First-principles data

With r2SCAN+rVV10, we obtain for Sr6IrPt (Amm2) a plasma frequency of 2.46 eV, a rms Fermi velocity of 3.77 ×10⁵ m/s, a resistivity times mean free path of 32.6 ×10⁻¹⁶ Ω m², a lowest plasma frequency of 1.92 eV, a highest plasma frequency of 2.80 eV and a resistivity times mean free path along best axis of 27.8 ×10⁻¹⁶ Ω m².
Calculations on tetragonal Ca$_{2}$Ti$_{2}$O$_{5}$Br$_{2}$ (I4/mmm) with r2SCAN + SOC yield a r2SCAN gap with the coupling of 2.50 eV.